Computed values

We ran r2SCAN+rVV10 with HSE06 band edges on Fm-3m GeTe(100) on Fm-3m HfO2(111) and found that its valence offset (film less substrate) is 4.08 eV and its conduction offset (film less substrate) is -1.07 eV.